First-principles data

When a sulfur-on-germanium antisite defect in Rb2GeS3 (C2/m) (in the growth that favours it most) is calculated with r2SCAN+rVV10 with HSE06 band edges, the formation energy with the Fermi level at midgap is 0.81 eV.

We ran r2SCAN+rVV10 with HSE06 band edges on a nitrogen vacancy defect in alpha-TiNI (Pmmn) (in equilibrium with the phases into which the crystal would decompose) (remark: further charges may be stable) and found that its formation energy with the Fermi level at midgap is 1.75 eV.

When the (10-14) face of NiBa2TeO6 (R-3m) (terminated by half a plane of Ba, with O beneath) is calculated with r2SCAN+U, the E − E_VBM of occupied surface states is 0.20 eV, the offset of the empty surface band minimum below the bulk CBM is 0.69 eV and the directionally averaged tensile surface stress is 0.2 N/m.

When the (100) face of Rh2MgSc3 (P4/mmm) (terminated by half a plane of Sc, with MgRh2 beneath) is calculated with r2SCAN, the E_surf is 1.51 J m-2.

When the (10-1) surface of Sr2CaWO6 (P21/c) (ending in O over O and O, from the bulk band edges) is calculated with r2SCAN, the EA is 2.78 eV.

When a chemically disordered alloy of MnxFe1−xSiO3 (x = 0.5) (P21/c) is calculated with r2SCAN+U, the heat of mixing is 1.6 meV/atom, the enthalpic interaction parameter is 0.033 eV per shared site, the net spin magnetization is 0.00 μB/atom, the ρ is 3.87 g/cm3 and the relative volume deviation from Vegard's law is 0.0 %.

We ran HSE06 on an arsenic vacancy defect in cubic BAs (remark: v_As(+1) can rearrange into a lower defect; v_As(0) can rearrange into a lower defect) and found that its (+/0) CTL above the VBM is 0.87 eV and its (+/0) CTL below the CBM is 0.96 eV.

We ran r2SCAN+rVV10 on a chemically disordered alloy of Bi2Te1.467Se1.533 (R-3m) and found that its avg. NN spacing (Bi–Te) is 3.12 Å and its avg. NN spacing (Bi–Se) is 3.00 Å.

When a pair made of phosphorus on the nitrogen site and indium on the gallium site in wurtzite GaN is calculated with HSE06 (remark: shallow levels aren't counted), the max. stable charge state is 2 e and the most negative thermodynamically stable charge state is 0 e.

We ran HSE06 on magnesium on the aluminum site in Al3AgAs2Se2 (P-4m2) (site 2f at 0.5 0.5 0.26) and found that its (0/-) CTL above the VBM is 0.14 eV and its (0/-) CTL below the CBM is 1.92 eV.

When Be vacancy in Cu2BeSnS4 (I-42m) is calculated with r2SCAN with HSE06 band edges (remark: further charges may be stable), the unpaired-spin count for q = -1 is 1 and the unpaired-spin count for q = -2 is 0.00.

When the (10-1) face of RhAgF6 (P-1) (F-terminated, with 2 F beneath, from the bulk band edges) is calculated with HSE06, the EA is 7.34 eV.

When lead on the bismuth site in roterbärite (PdCuBiSe3) (in the growth that favours it most) is calculated with r2SCAN with HSE06 band edges, the formation energy with the Fermi level at midgap is 0.26 eV.

We ran r2SCAN with HSE06 band edges on an oxygen vacancy defect in SrB2O4 (Pbcn) (site 8d at 0.09 0.24 0.59) and found that its ZPL energy for electron capture by the +1 charge state is 3.42 eV, its lattice relaxation energy for electron capture by the +1 charge state is 1.41 eV, its mean phonon energy Eph for capture of an electron by the +1 charge state is 96 meV, its S (Huang–Rhys, lower bound) for e⁻ capture at q = +1 is 14.7, its classical barrier for nonradiative electron capture in the +1 charge state is 0.71 eV and its emission maximum assuming radiative electron capture by a center of charge +1 is 2.01 eV.

We ran r2SCAN+rVV10 with HSE06 band edges on Te on As's site in Sr3As4 (Fdd2) (site 16b at 0.09 0.33 0.48, in the growth that favours it most) and found that its formation energy with the Fermi level at midgap is 1.00 eV.

We ran r2SCAN on the (110) face of Cu7Ge (Fm-3m) (terminated by 4 Cu, with Cu3Ge beneath) and found that its E_vac − EF is 4.31 eV.

When the (110) face of GaAu3Ca (Pa-3) (terminated by half a plane of Ca2Ga2, with Au beneath) is calculated with r2SCAN, the directionally averaged tensile surface stress is 1.3 N/m.

We ran r2SCAN on Nb5Ba2O9 (P4/mmm) and found that its formation energy is -2.82 eV per atom.

We ran r2SCAN+rVV10 on the (11-20) face of Ga4HgAs4Se (R3m) (Ga4HgAs4Se-terminated, with Ga4HgAs4Se beneath) and found that its vertical relaxation of surface gallium (negative towards the centre of the slab) is -0.49 Å, its vertical relaxation of surface arsenic (negative towards the centre of the slab) is 0.20 Å, its vertical relaxation of surface mercury (negative towards the centre of the slab) is -0.24 Å and its vertical relaxation of surface selenium (negative towards the centre of the slab) is 0.51 Å.

When C migration by the interstitial mechanism in InP (F-43m) (zinc-blende, charge 0, unpaired electrons: 2) is calculated with r2SCAN (remark: If the spin changes on the way, to 0 unpaired electrons, the barrier in r2SCAN could be as low as 1.05 eV; If the spin changes on the way, to 0 unpaired electrons, the barrier in HSE06 could be as low as 1.12 eV), the energy barrier for three-dimensional migration is 1.26 eV.

We ran r2SCAN on the (110) face of N3H12Ga2P3O12 (C2/c) (HO-terminated, with HO and N2H2P beneath) and found that its E_surf is 0.52 J m-2.

When manganese on the gold site in AuK2P (Cmcm) is calculated with r2SCAN+rVV10 with HSE06 band edges, the (+/0) CTL above the VBM is 0.73 eV and the (+/0) CTL below the CBM is 0.76 eV.

We ran HSE06 on a pair made of zirconium on the hafnium site and sulfur on the oxygen site in monoclinic HfO2 (P21/c) (remark: S_O–Zr_Hf(+6) has rearranged away from the named sites; S_O–Zr_Hf(+6) may not be converged) and found that its metastable (6+/5+) CTL above the VBM is 1.50 eV and its metastable (6+/5+) CTL below the CBM is 4.18 eV.

When the (110) face of Bi2BaF8 (C2/m) (F-terminated, with BiF beneath) is calculated with r2SCAN, the calculated surface electronic gap is 4.87 eV.